First-principles data

Task: estimate the PBE+U result for Tl2FeCa2O6 in Cmce.
Answer: net spin moment 0.00 Bohr magnetons per atom

Task: estimate the r2SCAN result for WVO5 in Pmn2_1.
Answer: net spin moment 0.14 Bohr magnetons per atom

Task: estimate the HSE06 result for TaTiO4 in Cmmm.
Answer: net spin moment 0.17 Bohr magnetons per atom

Task: estimate the PBEsol result for MnHfSr2O6 in P4/mmm (constrained to the Sr2HfTiO6 lattice).
Answer: net spin moment 0.30 Bohr magnetons per atom

Task: estimate the PBE+U result for Rb2NaCr3F12 in R-3m.
Answer: net spin moment 0.50 Bohr magnetons per atom

Q: What does LDA give for Cr2Cu2PAs in P4mm?
A: The net spin moment is 0.02 Bohr magnetons per atom.

Q: What does PBE give for Y2Ti2O3S3 in P-4m2?
A: The net spin moment is 0.10 Bohr magnetons per atom.

Q: What does rSCAN give for VO (vanadium monoxide) in I4/mmm (at 4 gigapascals)?
A: The net spin moment is 0.00 Bohr magnetons per atom.

Q: What does PBEsol give for CuVCl2F in C2/m (at 3 gigapascals) (remark: doubtful: it relaxed to a cell whose proportions differ from the given one's by over 8%)?
A: The net spin moment is 0.00 Bohr magnetons per atom.

Q: What does PBEsol give for CoCu in Pmm2?
A: The net spin moment is 0.76 Bohr magnetons per atom.

Q: What does PBEsol give for Cr2HF in P-4m2 (at 6 gigapascals) (remark: not the ground state)?
A: The net spin moment is 0.98 Bohr magnetons per atom.

Q: What does revPBE give for a 2D form of NiO (nickel monoxide)?
A: The net spin moment is 0.59 Bohr magnetons per atom.